PBE gives the (100) surface of ThRu (space group Pm3̄m) (remark: perhaps lowered by a distortion) a surface energy of 0.99 J/m². PBE gives the (110) surface of Ca2PdPt (space group Fm-3m) a surface energy of 0.75 J/m². PBE predicts that the (110) surface of NiHg (space group Pm3̄m) (no spin) has a surface energy of 0.83 J/m². r2SCAN gives the (001) surface of K₂Sr₂Ta₃O₁₀ (space group I4/mmm) a surface energy of 0.80 J/m². r2SCAN predicts that the (111) surface of HfSi₂ (space group Fddd) has a surface energy of 1.37 J/m². r²SCAN+rVV10 gives the (001) surface of CsPd₂P₂ (space group I4/mmm) a surface energy of 0.48 J/m². r2SCAN gives the (111) surface of Li₂CuSn (space group F4̄3m) a surface energy of 0.66 J/m². LDA predicts that the (130) surface of NaSrPd₄ (space group Cmmm) has a surface energy of 1.18 J/m². r2SCAN gives the (001) surface of Ba₂PtAg (space group Pmn2₁) (another cut) a surface energy of 0.51 J/m². r²SCAN+rVV10 gives the (110) surface of RaSeS (space group P4/mmm) a surface energy of 0.40 J/m². r²SCAN+rVV10 predicts that the (011) surface of BaNH (space group Pnma) has a surface energy of 0.63 J/m². r2SCAN gives the (001) surface of BaNi2As2 (space group P4/mmm) (another cut) a surface energy of 1.03 J/m².